First-principles data

Q: What does ωB97M-V//r2SCAN+rVV10 give for dicobalt hexacarbonyl tert-butylacetylene adsorbed on Si(110), with one H on each top Si atom (molecular adsorption, coverage 0.60 nm⁻²) (remark: not checked against measurements)?
A: The adsorbate binding energy Eb (more negative = stronger binding) is -0.81 eV.

Task: estimate the RPBE-D3//r2SCAN+rVV10 result for AlMe2Cl adsorbed on amorphous InGaZnO4 with 6.9 OH per nm² (coverage 0.86 per nm², intact) (remark: not checked against measurements; one small patch, and a learned potential made the glass; counts from the monomer, though the vapour can be largely dimers; the surface is metastable, as it has a lower form; a bond of the surface opens).
Answer: adsorbate binding energy Eb (more negative = stronger binding) -1.86 eV

Task: estimate the rev-vdW-DF2 result for CpH adsorbed on bare CoSi2(111), ending in a Si-Co-Si trilayer (molecular adsorption, coverage 0.91 nm⁻²) (remark: not checked against measurements).
Answer: adsorbate binding energy Eb (more negative = stronger binding) -1.27 eV

Task: estimate the r2SCAN+rVV10 result for SiH2 on clean monoclinic ZrO2(-111) (molecular adsorption, coverage 0.75 nm⁻²) (remark: not checked against measurements; a bond of the surface opens).
Answer: adsorbate binding energy Eb (more negative = stronger binding) -2.26 eV

Task: estimate the r2SCAN+rVV10 result for RuCp2 adsorbed on Ge(100)-(2×1), with one H on each dimer atom (molecular adsorption, coverage 0.78 nm⁻²) (remark: not checked against measurements).
Answer: adsorbate binding energy Eb (more negative = stronger binding) -0.56 eV

Task: estimate the r2SCAN+rVV10 result for Ti(OMe)4 adsorbed on bare TiN(100) (molecular adsorption, coverage 0.86 nm⁻²) (remark: this method missed its lab check; counts from the monomer, though the vapour can be largely dimers).
Answer: adsorbate binding energy Eb (more negative = stronger binding) -4.33 eV

Task: estimate the r2SCAN+rVV10//rev-vdW-DF2 result for Al(CH2CHCH2)(N(CH3)2)2/RhAl(110) (Al/Rh-terminated) (remark: the same calculation in rev-vdW-DF2 missed its lab check).
Answer: adsorption energy ΔE_ads (exothermic negative) -3.49 eV and energy of formation from Al(s), CH4(g), NH3(g) and H2(g) 4.08 eV

Q: What does optB88-vdW//rev-vdW-DF2 give for Ni(tmeda)Cl2 adsorbed on Ni/Si-terminated NiSi(010) (axes b < a < c) (tmeda: tetramethylethylenediamine) (remark: the same calculation in rev-vdW-DF2 missed its lab check; some starts fell apart, so it may be short-lived)?
A: The adsorption energy ΔE_ads (exothermic negative) is -3.05 eV and the energy of formation from Ni(s), CH4(g), NH3(g), HCl(g) and H2(g) is 1.83 eV.

Q: What does RPBE-D3//r2SCAN+rVV10 give for GaEt3 adsorbed on β-Si3N4(0001) with 6.0 NH2 and 6.0 NH per nm² (molecular adsorption, coverage 0.67 nm⁻²) (remark: not checked against measurements)?
A: The adsorbate binding energy Eb (more negative = stronger binding) is -1.09 eV.

Task: estimate the r2SCAN+rVV10//rev-vdW-DF2 result for Cl adatom on Ir(111) already carrying 9.7 O atoms/nm² (surface cell area 1.03 nm²) (remark: the same calculation in rev-vdW-DF2 missed its lab check on clean surfaces; the layer rearranges into a higher form than its reference, and a lower one may exist; the search may have missed a lower arrangement of the layer).
Answer: adsorption energy ΔE_ads (exothermic negative) -2.56 eV and ΔE_ads relative to the clean surface (positive = weaker adsorption) 0.84 eV

Q: What does rev-vdW-DF2 give for iPr-dad adsorbed on Al/Ni-terminated NiAl(110) (iPr-dad: 1,4-diisopropyl-1,4-diazabutadiene) (remark: this method missed its lab check)?
A: The adsorption energy ΔE_ads (exothermic negative) is -2.15 eV and the formation energy (gas-phase references: CH4, NH3, H2) is 6.14 eV.

Task: estimate the RPBE//rev-vdW-DF2 result for BH2Br adsorbed on the W (110) facet (remark: the same calculation in rev-vdW-DF2 missed its lab check).
Answer: adsorption energy ΔE_ads (exothermic negative) -2.31 eV and formation energy (gas-phase references: BH3, HBr, H2) -3.10 eV

Task: estimate the rev-vdW-DF2 result for HCOOH adsorbed on Mo(110) (remark: this method missed its lab check).
Answer: adsorption energy ΔE_ads (exothermic negative) -1.69 eV and formation energy (gas-phase references: H2O, CH4, H2) 0.28 eV

Task: estimate the rev-vdW-DF2//r2SCAN+rVV10 result for WOF4-adsorbed α-cristobalite SiO2 (101) surface, 4.9 single silanol groups/nm² (molecular adsorption, coverage 0.61 nm⁻²) (remark: the same calculation in r2SCAN+rVV10 missed its lab check).
Answer: adsorbate binding energy Eb (more negative = stronger binding) -0.90 eV

Task: estimate the optB88-vdW//rev-vdW-DF2 result for adsorbed HCN on Al-terminated θ-CuAl2(001) (remark: the same calculation in rev-vdW-DF2 missed its lab check; the surface itself rearranges).
Answer: adsorption energy ΔE_ads (exothermic negative) -1.85 eV and formation energy (gas-phase references: CH4, NH3, H2) 1.25 eV

Q: What does ωB97M-V//r2SCAN+rVV10 give for HfF4 adsorbed on hydroxylated α-Al2O3(0001), with 15.3 bridging OH per nm² (coverage 0.73 per nm², intact) (remark: not checked against measurements)?
A: The adsorbate binding energy Eb (more negative = stronger binding) is -2.46 eV.

Task: estimate the RPA@PBEsol//r2SCAN+rVV10 result for amorphous HfO2 bearing 6.7 OH per nm², with adsorbed H2O (molecular adsorption, coverage 0.84 nm⁻²) (remark: not checked against measurements; one small patch, and a learned potential made the glass).
Answer: adsorbate binding energy Eb (more negative = stronger binding) -0.77 eV

Q: What does RPBE//rev-vdW-DF2 give for N2 on Ru/Si-terminated RuSi(110) (CsCl prototype) (remark: the same calculation in rev-vdW-DF2 missed its lab check)?
A: The adsorption energy ΔE_ads (exothermic negative) is -0.13 eV and the formation energy relative to NH3(g) and H2(g) is 1.48 eV.

Task: estimate the vdW-DF2 result for AlMe2(OiPr) adsorbed on bare cubic TaN(100), distorted (molecular adsorption, coverage 0.65 nm⁻²) (remark: the same calculation in r2SCAN+rVV10 missed its lab check; the thin slab distorts; counts from the monomer, though the vapour can be largely dimers; the surface is metastable, as it has a lower form).
Answer: adsorbate binding energy Eb (more negative = stronger binding) -2.51 eV

Task: estimate the rev-vdW-DF2 result for Al(N(CH3)2)2F(ads) on aluminum/iridium-terminated IrAl(110) (remark: this method missed its lab check).
Answer: adsorption energy ΔE_ads (exothermic negative) -2.98 eV and energy of formation from Al(s), CH4(g), NH3(g), HF(g) and H2(g) -1.01 eV

Q: What does optB88-vdW//rev-vdW-DF2 give for Al/Sc-terminated Al3Sc(111) with adsorbed CH3NCH2 (remark: the same calculation in rev-vdW-DF2 missed its lab check)?
A: The adsorption energy ΔE_ads (exothermic negative) is -2.06 eV and the formation energy (gas-phase references: CH4, NH3, H2) is 0.99 eV.

Task: estimate the ωB97M-V//r2SCAN+rVV10 result for H* on clean MgO(100) (areal density of adsorbates: 0.71 nm⁻²) (remark: not checked against measurements).
Answer: adsorbate binding energy Eb (more negative = stronger binding) -0.42 eV and adsorption energy with respect to 1/2 H2(g) 1.93 eV

Task: estimate the HSE06-D3//r2SCAN+rVV10 result for Hf(NMe2)4 adsorbed on a free monolayer of WS2 (molecular adsorption, coverage 0.72 nm⁻²) (remark: not checked against measurements).
Answer: adsorbate binding energy Eb (more negative = stronger binding) -1.11 eV

Task: estimate the RPBE//rev-vdW-DF2 result for MoCl5 on Si-terminated tetragonal MoSi2(112) with 19.4 preadsorbed Mo atoms per nm² (surface cell area 1.24 nm²) (remark: the same calculation in rev-vdW-DF2 missed its lab check on clean surfaces; the surface itself rearranges; the layer rearranges into a lower form than its reference; an adsorbed state may be short-lived; it may split as it lands).
Answer: adsorption energy ΔE_ads (exothermic negative) -6.37 eV